Computed values

- amorphous HfO$_{2}$ with fluorine, reconstructed, recoil ejection of HfF from the surface, kick along the outward normal to the group HfF as a whole, which has 2 Hf-O and 3 Hf-F bonds to the surface and whose Hf lies 1.90 Å below the highest atom, 1.19 nm² cell at 0 K: r2SCAN molecular dynamics (remark: not checked against measurements; a learned potential made the glass; the threshold for a recoil of one of its atoms alone could be quite different) threshold kick energy for the Hf to escape as HfF$_{3}$O 16.6 eV
- GaN(0001) with 0.75 ML Cl (three per four top-layer Ga atoms), recoil ejection of Cl from the surface, kick along the outward normal to the Cl atom, which has 1 Cl-Ga bond to the surface and is outermost, 1.05 nm² cell at 0 K: r2SCAN molecular dynamics (remark: not checked against measurements) recoil ejection threshold 4.47 eV, ratio of threshold recoil energy to frozen-atom removal energy 1.05
- initially bare Mo(110), then modified (added Br: 1.2 per nm²), recoil ejection of Br from the surface, kick along the outward normal to the Br atom, which has 3 Br-Mo bonds to the surface and is outermost, 0.84 nm² cell at 0 K: r2SCAN molecular dynamics (remark: this method missed its lab check on differences between elements' cohesive energies) recoil ejection threshold 4.23 eV, ratio of threshold recoil energy to frozen-atom removal energy 1.03